ordered In0.25Ga0.25Al0.5N (I-42m), strained +2.25% in shear between [100] and [001] by DFT (PBE) -> average distance from each atom to its closest neighbor 1.953 angstrom, shortest Ga nearest-neighbour distance 1.964 angstrom, longest Ga bond length in the first coordination shell 1.980 angstrom
alpha-PbO2-type MgH2, ε_biax = +2% in the (001) plane, all other strains zero by DFT (PBE) -> average distance from each atom to its closest neighbor 1.942 angstrom, shortest Mg nearest-neighbour distance 1.942 angstrom, longest Mg bond length in the first coordination shell 2.034 angstrom
Ti2CGe (P6_3/mmc), in the Ti2CSn lattice by r2SCAN meta-GGA -> average distance from each atom to its closest neighbor 2.356 angstrom, mean distance between the germanium site and the 12 closest atoms 3.039 angstrom
KLaSn2O6 (P4/mmm), +3% strain along [001], no Poisson relaxation by DFT (PBEsol) -> average distance from each atom to its closest neighbor 2.209 angstrom, shortest La nearest-neighbour distance 2.711 angstrom, longest La bond length in the first coordination shell 2.862 angstrom
MoS2, freestanding sheet by DFT (PBE) -> average distance from each atom to its closest neighbor 2.431 angstrom, z_max − z_min of the atomic positions 3.175 angstrom, unit cell dimension a 3.188 angstrom, mean distance between the molybdenum site and the 6 closest atoms 2.431 angstrom
HfVRe (Imma), +1.5% shear strain between [001] and [100] by DFT (PBEsol) -> average distance from each atom to its closest neighbor 2.714 angstrom, shortest V nearest-neighbour distance 2.566 angstrom, longest V bond length in the first coordination shell 2.593 angstrom
4H-SiC, -3% strain along [0001], no Poisson relaxation by DFT (PBEsol) -> average distance from each atom to its closest neighbor 1.854 angstrom, shortest Si nearest-neighbour distance 1.852 angstrom, longest Si bond length in the first coordination shell 1.874 angstrom
corundum-type Ti2O3 (R-3c), +1% biaxial strain in the (10-10) plane, other dimensions held by DFT (PBEsol) -> average distance from each atom to its closest neighbor 2.014 angstrom, shortest Ti nearest-neighbour distance 2.014 angstrom, longest Ti bond length in the first coordination shell 2.067 angstrom